Formula; System; Method; Remark; Result
As DB (backed by 2 Ga) near the Al2O3/GaAs(001) interface (As-terminated GaAs); 0.7 Å into the GaAs from interface 1, the upper As-terminated (001) face of GaAs against Al2O3, total charge 0, reaction: As• + H2 → As-H + H; r²SCAN + transition-state theory with a kT/h prefactor; "one path at one site in one model; a route with other bond changes is lower; the released atom ends up bonded, not free; not checked against measurements"; "log10 of the ZPE-corrected forward rate constant in s⁻¹ at 125 °C 8.6; log10 of the ZPE-corrected forward rate constant in s⁻¹ at 400 °C 10.6"
V_O near the interface of m-HfO2 (001) over amorphous SiO2; 1.5 Å into the monoclinic HfO2 from interface 1, total charge +2, reaction: H in the O vacancy + H on a nearby anion → the vacancy + H2; HISS + transition-state theory with a kT/h prefactor; "one path at one site in one model; not checked against measurements"; "log10 of the ZPE-corrected forward rate constant in s⁻¹ at 125 °C -9.2; log10 of the ZPE-corrected forward rate constant in s⁻¹ at 400 °C 0.1; log10 of the reverse-reaction rate per second with zero-point vibrational energy correction, 125 °C 10.1; log10 of the reverse-reaction rate per second with zero-point vibrational energy correction, 400 °C 11.5"
missing O atom near the interface of noncrystalline SiO2 with the β-Ga2O3(010) surface; 0.8 Å into the β-Ga2O3 from interface 1, total charge +1, reaction: H in the O vacancy → the vacancy + H on a nearby anion; r²SCAN + transition-state theory with a kT/h prefactor; "one path at one site in one model; an end point may not be fully relaxed; not checked against measurements"; "log10 of the ZPE-corrected forward rate constant in s⁻¹ at 125 °C -8.3; log10 of the ZPE-corrected forward rate constant in s⁻¹ at 400 °C 0.6"
twofold-coordinated N with a dangling bond (bonded to two Si) near the Si3N4/Si(001) interface; 0.4 Å into the Si from interface 1, total charge 0, reaction: N• + H2 → N-H + H; LC-ωPBE + transition-state theory with a kT/h prefactor; "one path at one site in one model; the released atom ends up bonded, not free; the reactants have a lower arrangement; not checked against measurements"; "log10 of the ZPE-corrected forward rate constant in s⁻¹ at 125 °C 7.1; log10 of the ZPE-corrected forward rate constant in s⁻¹ at 400 °C 9.7"
O vacancy near the amorphous SiO2/amorphous InGaZnO4 interface (model 2); 0.5 Å into the amorphous InGaZnO4 from interface 2, total charge 0, reaction: among the atoms of the O vacancy + H2, a step that breaks In-Si, Zn-O and H-H and forms In-O, In-O, In-O, In-H, Zn-O, Zn-O and Si-H; r²SCAN+rVV10 + transition-state theory with a kT/h prefactor; "one path at one site in one model; a more direct path may be much lower; not checked against measurements"; "log10 of the ZPE-corrected forward rate constant in s⁻¹ at 125 °C -1.4; log10 of the ZPE-corrected forward rate constant in s⁻¹ at 400 °C 4.6; log10 of the reverse-reaction rate per second with zero-point vibrational energy correction, 125 °C -13.6; log10 of the reverse-reaction rate per second with zero-point vibrational energy correction, 400 °C -2.5"
dangling bond on a silicon atom with two Si and one O nearest neighbors, in the vicinity of the SiO2/Si(001) interface; 1.2 Å into the Si from interface 1, total charge 0, reaction: Si• + HF → Si-F + H; RPBE + transition-state theory with a kT/h prefactor; "one path at one site in one model; the released atom ends up bonded, not free; more than one step, with one saddle converged; not checked against measurements"; "log10 of the ZPE-corrected forward rate constant in s⁻¹ at 125 °C 6.1; log10 of the ZPE-corrected forward rate constant in s⁻¹ at 400 °C 9.1; log10 of the reverse-reaction rate per second with zero-point vibrational energy correction, 125 °C -7.9; log10 of the reverse-reaction rate per second with zero-point vibrational energy correction, 400 °C 0.8"
regular Hf-O bond near the a-HfO2/a-InGa3Zn2O8 interface; 3.0 Å into the amorphous HfO2 from interface 1, total charge 0, reaction: Hf-O + H2O → Hf-OH + H-O; RPBE + transition-state theory with a kT/h prefactor; "one path at one site in one model; a route with other bond changes is lower; may include a change elsewhere in the stack; the reactants have a lower arrangement; not checked against measurements"; "log10 of the ZPE-corrected forward rate constant in s⁻¹ at 125 °C -3.2; log10 of the ZPE-corrected forward rate constant in s⁻¹ at 400 °C 3.6"
threefold-coordinated Si with two C and one N neighbours and an unpaired dangling bond, near the nitrided SiO2/4H-SiC(11-20) interface; 0.6 Å into the 4H-SiC from interface 2, total charge 0, reaction: Si-H → bare Si + H on a nearby anion; HISS + transition-state theory with a kT/h prefactor; "one path at one site in one model; the same calculation in HSE06 missed its lab check"; "log10 of the ZPE-corrected forward rate constant in s⁻¹ at 125 °C -30.9; log10 of the ZPE-corrected forward rate constant in s⁻¹ at 400 °C -12.8; log10 of the reverse-reaction rate per second with zero-point vibrational energy correction, 125 °C -5.4; log10 of the reverse-reaction rate per second with zero-point vibrational energy correction, 400 °C 2.3"
an O vacancy near the interface of amorphous Al2O3 on amorphous In3GaZn2O8; 0.6 Å into the amorphous In3GaZn2O8 from interface 2, total charge 0, reaction: the O vacancy + H2 → 2 H on its cations; HISS + transition-state theory with a kT/h prefactor; "one path at one site in one model; an end point may not be fully relaxed; not checked against measurements"; "log10 of the ZPE-corrected forward rate constant in s⁻¹ at 125 °C 5.0; log10 of the ZPE-corrected forward rate constant in s⁻¹ at 400 °C 8.4"
unsaturated Si bond on an Si atom bonded to one Ge, one O and one Si near the interface of HfO2/SiO2 on Si0.5Ge0.5(001) with the in-plane lattice constant of Si; 0.7 Å into the Si0.5Ge0.5 from interface 1, the upper (001) face of Si0.5Ge0.5 against SiO2, total charge 0, reaction: Si• + H2 → Si-H + H; r²SCAN+rVV10 + transition-state theory with a kT/h prefactor; "one path at one site in one model; the released atom ends up bonded, not free; the same calculation in HSE06 missed its lab check"; "log10 of the ZPE-corrected forward rate constant in s⁻¹ at 125 °C 3.4; log10 of the ZPE-corrected forward rate constant in s⁻¹ at 400 °C 7.5"
V_O defect in the interface region of a-HfO2 on a-In3GaZn2O8; 6.4 Å into the amorphous In3GaZn2O8 from interface 1, total charge +1, reaction: H in the O vacancy → the vacancy + H on a nearby anion; r²SCAN + transition-state theory with a kT/h prefactor; "one path at one site in one model; not checked against measurements"; "log10 of the ZPE-corrected forward rate constant in s⁻¹ at 125 °C -3.0; log10 of the ZPE-corrected forward rate constant in s⁻¹ at 400 °C 3.7; log10 of the reverse-reaction rate per second with zero-point vibrational energy correction, 125 °C 8.1; log10 of the reverse-reaction rate per second with zero-point vibrational energy correction, 400 °C 10.3"
non-defect Ge–Ge bond near the interface of Ge(001) covered by GeO2; 1.1 Å into the Ge from interface 1, total charge +1, reaction: Ge-H-Ge → Ge-Ge + H on a nearby anion; HSE06 + transition-state theory with a kT/h prefactor; "one path at one site in one model; more than one step, with one saddle converged; not checked against measurements"; "log10 of the ZPE-corrected forward rate constant in s⁻¹ at 125 °C 0.4; log10 of the ZPE-corrected forward rate constant in s⁻¹ at 400 °C 5.7"
N-Ga2Al dangling bond near the polar Al0.25Ga0.75N/Si3N4 interfaces; 0.8 Å into the Al0.25Ga0.75N from interface 2, the N face, (000-1), of Al0.25Ga0.75N against Si3N4, total charge 0, reaction: N• + H2 → N-H + H; r²SCAN + transition-state theory with a kT/h prefactor; "one path at one site in one model; the released atom ends up bonded, not free; more than one step, with one saddle converged; not checked against measurements"; "log10 of the ZPE-corrected forward rate constant in s⁻¹ at 125 °C 9.2; log10 of the ZPE-corrected forward rate constant in s⁻¹ at 400 °C 10.9; log10 of the reverse-reaction rate per second with zero-point vibrational energy correction, 125 °C 4.2; log10 of the reverse-reaction rate per second with zero-point vibrational energy correction, 400 °C 8.0"
dangling bond of Si3≡Si• type near the Si(001)/HfSiO4 interface; 0.5 Å into the Si from interface 2, the lower (001) face of Si against HfSiO4, total charge 0, reaction: Si-H → bare Si + H in a nearby bond; r²SCAN + transition-state theory with a kT/h prefactor; "one path at one site in one model; the same calculation in HSE06 missed its lab check"; "log10 of the ZPE-corrected forward rate constant in s⁻¹ at 125 °C -16.9; log10 of the ZPE-corrected forward rate constant in s⁻¹ at 400 °C -4.5; log10 of the reverse-reaction rate per second with zero-point vibrational energy correction, 125 °C 6.3; log10 of the reverse-reaction rate per second with zero-point vibrational energy correction, 400 °C 9.3"
V_O defect in the interface region of a-HfO2 on a-InGaZn4O7; 0.2 Å into the amorphous HfO2 from interface 1, total charge 0, reaction: the O vacancy + H2 → 2 H on its cations; r²SCAN + transition-state theory with a kT/h prefactor; "one path at one site in one model; more than one step, with one saddle converged; not checked against measurements"; "log10 of the ZPE-corrected forward rate constant in s⁻¹ at 125 °C 8.0; log10 of the ZPE-corrected forward rate constant in s⁻¹ at 400 °C 10.2; log10 of the reverse-reaction rate per second with zero-point vibrational energy correction, 125 °C -12.1; log10 of the reverse-reaction rate per second with zero-point vibrational energy correction, 400 °C -1.7"
silicon dangling bond back-bonded to one silicon and two germanium atoms near the interface of HfO2/SiO2 on Si0.75Ge0.25(001) biaxially strained to match silicon; 0.6 Å into the Si0.75Ge0.25 from interface 4, the lower (001) face of Si0.75Ge0.25 against SiO2, total charge 0, reaction: Si• + HCl → Si-Cl + H; r²SCAN+rVV10 + transition-state theory with a kT/h prefactor; "one path at one site in one model; a route with other bond changes is lower; the released atom ends up bonded, not free; not checked against measurements"; "log10 of the ZPE-corrected forward rate constant in s⁻¹ at 125 °C 9.7; log10 of the ZPE-corrected forward rate constant in s⁻¹ at 400 °C 11.2; log10 of the reverse-reaction rate per second with zero-point vibrational energy correction, 125 °C 3.7; log10 of the reverse-reaction rate per second with zero-point vibrational energy correction, 400 °C 7.7"